HSE06 gives Co substituting for Al in corundum (alumina) (charge -1, spin 3/2, about C3 symmetry, nucleus: Al with 6 O at 1.86 to 1.98 Å, 3.44 Å from the atom with the most spin, mean of 3 alike) a ²⁷Al nuclear quadrupole coupling constant (NQCC) of -4.42 MHz, an EFG asymmetry (V$_{xx}$ − V$_{yy}$)/V$_{zz}$ of 0.38 and a Voronoi atomic spin population ρ of 0.001 electrons.
HSE06 gives S substituting for N in aluminum nitride (charge 0, spin 1/2, about Cs symmetry, nucleus: Al with 4 N at 1.86 to 1.90 Å, 4.99 Å from the atom with the most spin, mean of 2 alike) (remark: the sign means little, as η is near 1) a ²⁷Al nuclear quadrupole coupling constant (NQCC) of 2.47 MHz and an EFG asymmetry (V$_{xx}$ − V$_{yy}$)/V$_{zz}$ of 0.94.